At the revPBE level, an ultrathin sheet of Nb2MoReSeS7 (+3% in-plane biaxial strain) (remark: doubtful) shows a workfunction of 5.37 eV.

According to PBE, an ultrathin sheet of PdTaNbS6 (+3% uniaxial strain along the shortest lattice vector) has a workfunction of 5.71 eV.

According to HSE06, an ultrathin sheet of Ge2TeS2Se (remark: doubtful: this k-mesh is coarse for a metal) has a workfunction of 5.48 eV.

At the PBE level, an ultrathin sheet of TiVO4 (+0.8% in-plane biaxial strain) shows a workfunction of 6.35 eV.

At the LDA level, an ultrathin sheet of HfMoS4 shows a workfunction of 6.36 eV.

According to RPBE, an ultrathin sheet of ZrSnSe4 (+1% in-plane biaxial strain) has a workfunction of 5.78 eV.

According to PBE, an ultrathin sheet of Nb2Mo2S5Se3 (+2% in-plane biaxial strain) has a workfunction of 5.81 eV.

According to WC, an ultrathin sheet of TaWS2Se2 (remark: doubtful) has a workfunction of 4.92 eV.

According to PBEsol, a sheet of Au2AlGaSe2Te2 (on the lattice of In2AlGaSe2Te2) (remark: doubtful) has a workfunction of 4.94 eV.

At the PBE level, an ultrathin sheet of Mo2ReS5Se (ε = +2% along the shortest lattice translation, zero transverse strain) (remark: doubtful) shows a workfunction of 4.49 eV.

At the r2SCAN level, an ultrathin sheet of niobium disulfide (NbS2) shows a workfunction of 6.23 eV.

At the PBE level, an ultrathin sheet of Re2SSe3 (in the W2SSe3 lattice) (remark: doubtful) shows a workfunction of 4.36 eV.

According to revPBE, an ultrathin sheet of ZrTiSb2Br2 has a workfunction of 4.57 eV.

According to LDA, an ultrathin sheet of Ce2TeI2 has a workfunction of 3.97 eV.

According to PBEsol, an ultrathin sheet of tantalum disulfide (TaS2) has a workfunction of 5.94 eV.

According to PBE, a sheet of VOBr has a workfunction of 4.96 eV.

According to PBE, an ultrathin sheet of HfTiZr2Te8 has a workfunction of 4.85 eV.

At the LDA level, an ultrathin sheet of GeBiSbSe4 (remark: doubtful) shows a workfunction of 5.75 eV.

At the PBE level, an ultrathin sheet of WNbTe4 shows a workfunction of 4.82 eV.

According to PBE, an ultrathin sheet of NbSSe (ε_yy = +4.5%, other strain components zero, y in-plane and ⊥ shortest lattice vector) (remark: doubtful) has a workfunction of 5.80 eV.

At the r2SCAN+rVV10 level, an ultrathin sheet of PbSnSe3 (uniaxial strain ε_yy = +2.4%, y in-plane and ⊥ shortest lattice vector) (remark: doubtful) shows a workfunction of 6.05 eV.

According to PBEsol, an ultrathin sheet of TiSSe (remark: doubtful) has a workfunction of 5.50 eV.

According to LDA, an ultrathin sheet of TaSnS4 (uniaxial strain ε_yy = +1.5%, y in-plane and ⊥ shortest lattice vector) has a workfunction of 5.77 eV.

At the PBE level, an ultrathin sheet of GeGa2Te4 (remark: doubtful) shows a workfunction of 5.03 eV.